compound; space group; case; theory; surface formation energy [J/m^2]
orthorhombic BeSiN₂; -; (100) surface plane; r²SCAN+rVV10; 2.86
FeSiB; No. 63; (151) surface plane; r²SCAN; 0.97